Computed values

DFT-r2SCAN run on La8IrPt2C (P2/m, No. 10) finished: interband contribution to ε_2 at 3 eV = 8.0, interband contribution to ε_2 at 5 eV = 7.2